Calculated properties

compound	symmetry	case	functional	result
HfPtS3Te	P3m1	-	HSE06+D3(BJ)	calculated Eg^dir 1.346 eV; directionally averaged hole effective mass (harmonic mean) 0.916 m_0; shear modulus (VRH average) 32.49 GPa; polycrystalline Young's modulus (Hill) 80.18 GPa; second-order elastic constant C11 152.8 GPa; second-order elastic constant C12 38.35 GPa
AgCuGa2O4	P-6m2	-3.6% biaxial strain in the (0001) plane	HSE06	calculated Eg^dir 3.135 eV; strain energy per atom 31.97 meV atom⁻¹; avg. in-plane stress (+ = tension) -13.25 GPa
ordered CdS0.75Se0.25	P3m1	-	HSE06	calculated Eg^dir 1.731 eV
BiSbAlS4Br	Cm	-	B1WC	calculated Eg^dir 2.353 eV
Sr2CaO3	P-3m1	-1% isotropic strain within the (0001) plane	M06	calculated Eg^dir 5.801 eV
KNO2	C2	-	HSE06	calculated Eg^dir 4.574 eV
ScCd3AlO6	R3m	at 16 GPa	r2SCAN+rVV10	calculated Eg^dir 1.049 eV
ordered In0.25Ga0.5Al0.25Sb	Pmm2	-	PBEsol+D3(BJ)	calculated Eg^dir 0.166 eV